{"compound": "gaseous Si(OCH3)(OH)3", "method": "ωB97X-D3(BJ)", "dipole moment [D]": 0.38}
{"compound": "OH-terminated α-cristobalite SiO2(101) with 4.9 single Si-OH groups per nm²", "system": "band of the Si-O stretch of OH bonded to Si (mixed with the bend of OH bonded to Si; motion of the slab's own bonds; 8 modes per cell) at the reacting site before the step O-H* + SiPh(OMe)3 → O-SiPh(OMe)2* + MeOH, 1.6 nm² surface cell", "method": "r2SCAN+rVV10", "mean length of the stretching bonds [Å]": 1.630, "Cartesian force constant between the bond's two atoms (along the bond) [eV/Å²]": 26.4, "share of the named motion in the band [%]": 52}